Calculated properties

crystal & symmetry & system & functional & result & measured \\
\hline
MgCN2 & R-3m & - & r2SCAN+rVV10 & average volume per atom 10.8 A^3/atom & - \\
ZnThF6 (zinc thorium fluoride) & R-3m & - & G0W0 with the Bethe-Salpeter equation (from r2SCAN) & calculated optical band gap (G0W0-BSE) 8.22 eV; lowest G₀W₀-BSE excitation energy at Q = 0 8.30 eV; calculated exciton binding energy Eb accounted for in the optical band gap 1.35 eV & - \\
Al2O3 (aluminum oxide) & R-3 & temperature: 300 & Boltzmann equation in PET-MAD, on a structure that the potential relaxed and DFT didn't & MLIP-BTE fraction of phonon thermal conductivity arising from intermode tunneling at 300 K 10.74 %; 4ph share of the total scattering rate of heat-carrying phonons at 300 K (phonon BTE with an ML potential) 3.8 %; phonon MFP at 50% of cumulative κL at 300 K from the Boltzmann transport equation with an MLIP 35.8 nm; aa component of the lattice thermal conductivity tensor at 300 K (phonon Boltzmann equation, ML interatomic potential) 12.83 W m⁻¹ K⁻¹; κ_lat along the b axis at 300 K from the phonon Boltzmann equation with a machine-learned potential 12.83 W m⁻¹ K⁻¹; lattice thermal conductivity along [001] at 300 K obtained by solving the BTE with MLIP force constants 11.10 W m⁻¹ K⁻¹ & Al2O3 (corundum, R-3c): thermal conductivity 0.3 W/(cm K) (in the basal plane, 298 K); Al2O3 (sapphire, R-3c): thermal conductivity 35.1 W/(m K) (single crystal, along c, 300 K) \\
Zn2Ag2GeSiTe6 & P1 & - & TASK & calculated difference between the minimum direct gap and the fundamental gap with the TASK functional 0.43 eV & - \\